HSE06 gives a C-on-Al substitution complexed with a Mg-on-Al substitution in alpha-Al$_{2}$O$_{3}$ (R$\bar{3}$c, #167) (charge +3, spin 3/2, about C1 symmetry, nucleus: O with 4 Al at 1.88 to 2.07 Å, 4.46 Å from the atom with the most spin) (remark: the ground state is unsure) an atomic p spin population ρ$_{p}$ (PAW sphere) of 0.200 electrons. HSE06 predicts that a N-on-O substitution complexed with a Ta-on-Hf substitution in ferroelectric orthorhombic HfO$_{2}$ (charge +1, spin 1/2, on the O site with 3 Hf at a mean 2.10 Å, about C1 symmetry, nucleus: O with 3 Hf at 2.03 to 2.15 Å, 2.84 Å from the atom with the most spin) (remark: the electron may be partly the host's own) has an atomic p spin population ρ$_{p}$ (PAW sphere) of 0.015 electrons. HSE06 gives a Sr-on-Zr substitution complexed with an O-site vacancy in monoclinic ZrO$_{2}$ (charge +1, spin 1/2, on the O site with 3 Zr at a mean 2.09 Å, about C1 symmetry, nucleus: O with 4 Zr at 2.17 to 2.27 Å, 2.82 Å from the atom with the most spin) (remark: this charge is never the stable one) an atomic p spin population ρ$_{p}$ (PAW sphere) of 0.017 electrons.